r2SCAN+rVV10 run on NiAs-type TiSe, Cr substituting for Ti (CrTi), 1/18 substitution (remark: doubtful: the cells may be in different spin or electronic states, so their differences needn't come from the stated change) finished: density of states within about 0.4 eV of the Fermi level = 0.665 states/eV per atom
LDA run on cubic MgIrAgIn (space group F4̄3m), neutral Ag on the Ir site (AgIr), 32-site supercell finished: density of states within about 0.4 eV of the Fermi level = 0.378 states/eV per atom
LDA run on tetragonal TiRh₂Ni (space group P4/mmm) finished: density of states within about 0.4 eV of the Fermi level = 0.921 states/eV per atom
LDA run on rhombohedral In₄Bi₃ (space group R3̄) finished: density of states within about 0.4 eV of the Fermi level = 0.476 states/eV per atom
LDA run on cubic PtCu₃ (space group Pm3̄m), Ta substituting for Cu (TaCu), 1/24 substitution finished: density of states within about 0.4 eV of the Fermi level = 0.332 states/eV per atom
OFR2 run on Sr2InAg4Ga3 (space group P-4m2) finished: density of states within about 0.4 eV of the Fermi level = 0.504 states/eV per atom
r2SCAN run on MoSi2-type Ti₂Pd (space group I4/mmm), Hf substituting for Ti (HfTi), 1/18 substitution finished: density of states within about 0.4 eV of the Fermi level = 0.690 states/eV per atom
PBEsol run on monoclinic Sc₃SiSe₂ (space group C2/c), neutral Sc vacancy (VSc) (site 1 of 2), 36-site supercell finished: density of states within about 0.4 eV of the Fermi level = 0.282 states/eV per atom
PBEsol run on tetragonal Fe₄TiSi₃ (space group P4/mmm), Sb substituting for Si (SbSi) (site 3 of 3), 1/12 substitution finished: density of states within about 0.4 eV of the Fermi level = 0.581 states/eV per atom
HISS run on Ca2Pd3AgAs4 (space group P-4m2) finished: density of states within about 0.4 eV of the Fermi level = 0.280 states/eV per atom
PBEsol run on orthorhombic ordered In₂BiSe₀.₅S₀.₅ (space group F222) finished: density of states within about 0.4 eV of the Fermi level = 0.319 states/eV per atom, energy of mixing from In2BiSe and In2BiS in the I41/amd structure = 1.720 meV/atom
HSE06 run on tetragonal HfSb₂ (space group I4/mcm), Ti substituting for Hf (TiHf), 1/8 substitution finished: density of states within about 0.4 eV of the Fermi level = 0.230 states/eV per atom
r2SCAN+SOC run on hexagonal Ta₇Ru₆B₈ (space group P6/m), C substituting for B (CB) (6-fold site), 1/16 substitution finished: density of states within about 0.4 eV of the Fermi level = 0.389 states/eV per atom
optB88-vdW run on trigonal PdSn₆Bi₂ (space group P31m), Pb substituting for Bi (PbBi), 1/6 substitution finished: density of states within about 0.4 eV of the Fermi level = 0.440 states/eV per atom
r2SCAN run on tetragonal CaPtCuGa₂ (space group I4̄m2), neutral Cu on the Ga site (CuGa), 25-site supercell finished: density of states within about 0.4 eV of the Fermi level = 0.455 states/eV per atom
HSE03 run on Hf6CN (space group P-31c) finished: density of states within about 0.4 eV of the Fermi level = 0.580 states/eV per atom
PBEsol run on C15 NbCr₂ finished: density of states within about 0.4 eV of the Fermi level = 1.127 states/eV per atom
r2SCAN run on tetragonal EuAu₂Ge₂ (space group I4/mmm) finished: density of states within about 0.4 eV of the Fermi level = 1.305 states/eV per atom, spin polarisation near the Fermi level = 78.05 %, largest spin moment on one atom = 6.463 μB
r2SCAN run on orthorhombic Sr₂AuZn₃ (space group Fmmm), neutral Au self-interstitial (Auᵢ), 36-site supercell finished: density of states within about 0.4 eV of the Fermi level = 0.588 states/eV per atom
r2SCAN+D4 run on cubic Cu₃AsSe₄ (space group P4̄3m), P substituting for Se (PSe), 25% P doping finished: density of states within about 0.4 eV of the Fermi level = 0.434 states/eV per atom
PBEsol run on monoclinic Ta₃NbN₅ (space group Cm) finished: density of states within about 0.4 eV of the Fermi level = 0.203 states/eV per atom, energy of mixing from Ta4N5 and Nb4N5 in the I4/m structure = -6.881 meV/atom
LDA run on tetragonal Cr₂Mn₃Al (space group P4/mmm) finished: density of states within about 0.4 eV of the Fermi level = 0.922 states/eV per atom
PBEsol run on cubic Ti₃Sn (space group Pm3̄m), Mg substituting for Ti (MgTi), 1/24 substitution finished: density of states within about 0.4 eV of the Fermi level = 1.385 states/eV per atom
HSE06 run on orthorhombic GeSi₆C (space group Amm2), Sn substituting for Si (SnSi) (next to 1 C), 1/24 substitution finished: density of states within about 0.4 eV of the Fermi level = 0.056 states/eV per atom